When outward B diffusion at the Mo/Si-terminated (110) facet of tetragonal MoSi₂ (B_sub → B_ads at 1.9 atoms nm⁻², minimum-energy sites, subsurface site taken within the first 2.15 Å) is calculated with BEEF-vdW + harmonic transition-state theory on rescaled rev-vdW-DF2 geometries and vibrations (remark: not checked against measurements; metastable, as a structure with a displaced host atom lies lower; the highest saddle may be that of a move along the surface; the saddle leads to a state with a displaced host atom), the decadic logarithm of the 200 °C rate coefficient in s⁻¹ is 11.1, the decadic logarithm of the 300 °C rate coefficient in s⁻¹ is 11.5 and the decadic logarithm of the 400 °C rate coefficient in s⁻¹ is 11.7.